First-principles data

With GGA-PBEsol, we obtain for As substituting for Si (As_Si) in dibarium silicide (Ba₂Si) (space group Pnma) (1 out of 8) a computed gap between filled and empty levels of 0.000 eV.
Calculations on SnGeSi₄ (space group P3m1) with GGA-PBEsol yield a computed gap between filled and empty levels of 0.017 eV.